With GGA-PBE, we obtain for Sc2YN3 (space group P-3m1) (remark: doubtful: the gap is so narrow that the bands may be crossed or inverted) a computed smallest direct gap of 0.757 eV.
Calculations on BrIMg (space group P3m1, trigonal) (+1.6% uniaxial strain along [11-20]) with PBE+D3(BJ) yield a lattice constant a of 3.986 Å, a lattice constant c of 6.505 Å, a density of 4.246 g/cm³, a mean distance to the nearest neighbour of 2.758 Å, a shortest distance from I to its first shell of neighbours of 2.870 Å and a longest distance from I to its first shell of neighbours of 2.890 Å.
With SevenNet-0 (machine-learned potential), we obtain for Fe2Co5Pd3 (space group P3m1) a formation energy of 0.1 eV/atom.
With GGA-PBE, we obtain for a sheet of ZnMgO2 a computed smallest direct gap of 2.518 eV.